Simulation summary

| Crystal | Space group | System | Functional | Remark | Surface energy γ [J/m2] |
|---|---|---|---|---|---|
| CsSnI3 | #127 | (001) facet | r2SCAN+rVV10 | - | 0.2 |
| La2ScAlO6 | #14 | (010) facet | r2SCAN | - | 1.4 |
| Ga2AlRhO6 | #11 | (20-1) facet | r2SCAN | - | 1.0 |
| In2O3 | #62 | (010) facet | r2SCAN | perhaps lowered by a distortion | 0.9 |
| Li3NbS4 | #217 | (100) facet | r2SCAN+rVV10 | - | 0.4 |
| LaAcCoAlO6 | #146 | (01-15) facet, spin-paired calculation | r2SCAN | may be polar | 1.7 |
| Pb16HgZr15O48 | #1 | (011) facet | r2SCAN | perhaps lowered by a distortion | 0.8 |
| MgZrN2 | I41/amd | (001) surface | r2SCAN | - | 1.3 |
| RaSrTi2O6 | #221 | (110) facet | r2SCAN+rVV10 | - | 1.5 |
| TeO2 | #19 | (110) facet | r2SCAN+rVV10 | - | 0.5 |
| YGa3Te6 | #163 | (21-30) facet | r2SCAN+rVV10 | - | 0.4 |
| UTaN3 | #62 | (121) facet | r2SCAN | - | 1.5 |
| Ba2Ca2Cu3O8 | #139 | (001) facet | r2SCAN | - | 0.4 |
| Nd6O7Se2 | #164 | (0001) facet | r2SCAN | - | 1.0 |
| IrCuGa2 | Cmme | (221) surface | r2SCAN | - | 1.4 |
| MoO3 | R3c | (11-20) surface | r2SCAN | - | 0.6 |
| BN | #216 | (110) facet | r2SCAN | - | 3.0 |
| TiW4C5 | Amm2 | (011) surface | r2SCAN | - | 3.3 |
| Na5Mg10In4GaTe20 | #31 | (210) facet | r2SCAN+rVV10 | - | 0.4 |
| GdAl23GeSi5O48 | Pm | (001) surface | r2SCAN | may be polar | 1.2 |
| LiAl2VN4 | #121 | (110) facet, alternative termination | r2SCAN | - | 2.2 |
| Sc(SH)S | P3m1 | (01-12) surface | r2SCAN | - | 0.4 |
| RePt6Ge | #225 | (110) facet | r2SCAN | - | 1.5 |
| Nb2Al2C | P-3m1 | (0001) surface | r2SCAN | - | 1.1 |